Calculations on Mg2Ag2Sn (P4/mbm) with r²SCAN yield an elastic constant (C11) of 73.2 GPa, an elastic constant (C12) of 60.8 GPa, an elastic constant (C13) of 58.6 GPa, an elastic constant (C33) of 71.3 GPa, an elastic constant (C44) of 31.9 GPa and an elastic constant (C66) of 18.8 GPa.
Calculations on KNaVO3 (C2/c) with r2SCAN+U yield a site moments (V) of 0.74 μB.
With r2SCAN+U+rVV10, we obtain for AgCu2CoF8 (C2) an electrons per atom (filled shells, F 2p) of 5.7 and a band centre from the valence band top (filled shells, F 2p) of -3.94 eV.
With r²SCAN, we obtain for La2MnNi4Ge3 (P-4m2) a formation energy of -0.61 eV/atom.
With r2SCAN+rVV10, we obtain for Sc3Se4 (R-3m) a nearest neighbours (Sc–Se) of 2.60 Å.
With r2SCAN+rVV10, we obtain for RbAmTe4 (P4/nbm) a magnetisation of 0.34 T and a spin polarisation at Fermi level of 64 %.
Calculations on Zr2Ag2Al (Cmmm) with r²SCAN yield a field gradient Vzz (Al) of -2.55 ×10²¹ V/m², a field gradient's asymmetry (Al) of 0.04, a quadrupole coupling size (Al) of 9.05 MHz and a highest NQR line (Al) of 2.72 MHz.
Calculations on Zr3Zn4Sn2 (C2/m) with r²SCAN yield an electrons per atom (filled shells, Zr 4d) of 3.5, a band centre from the Fermi level (filled shells, Zr 4d) of -2.15 eV, an electrons per atom (filled shells, Zn 3d) of 9.9, a band centre from the Fermi level (filled shells, Zn 3d) of -7.83 eV, an electrons per atom (filled shells, Sn 5s) of 1.4 and a band centre from the Fermi level (filled shells, Sn 5s) of -8.48 eV.
Calculations on Ti2SiAsTe2 (P-4m2) with r2SCAN+rVV10 (remark: metallic, and in good metals electrons carry most of the heat) yield a bulk over shear modulus of 1.47, a longitudinal sound speed of 4.09 km/s, a transverse sound speed of 2.44 km/s, a mean sound speed of 2.70 km/s, a Debye temperature of 292 K and a minimum lattice thermal conductivity of 0.66 W/(m K).
With r²SCAN, we obtain for FrSr2Ta3O10 (P4/mmm) a mean Bader basin volume (Fr) of 37.5 Å³, a mean Bader basin volume (Sr) of 15.8 Å³, a mean Bader basin volume (Ta) of 9.3 Å³ and a mean Bader basin volume (O) of 14.5 Å³.
Calculations on YFe2Si2B (P4/mmm) with r²SCAN yield a formation energy of -0.47 eV/atom.
With r²SCAN, we obtain for PdSnAs2 (C2/m) a resistivity times mean free path along worst axis of 28.6 ×10⁻¹⁶ Ω m².
With r²SCAN, we obtain for Er(SeO3)F (P21/c) a formation energy of -2.62 eV/atom.
Calculations on HfSnS2 (R-3m) with r²SCAN yield an absorption of a small sphere in water (400 to 700 nm) of 25 μm²/μm³ and an absorption of a small sphere in water (700 to 1350 nm) of 9.0 μm²/μm³.
With r²SCAN, we obtain for Ir2Si (Fm-3m) a bulk modulus of 277 GPa.
With r2SCAN+rVV10, we obtain for TaS2Br (Cmcm) a mean Bader charge (Ta) of 2.11 e, a mean Bader charge (S) of -0.81 e and a mean Bader charge (Br) of -0.49 e.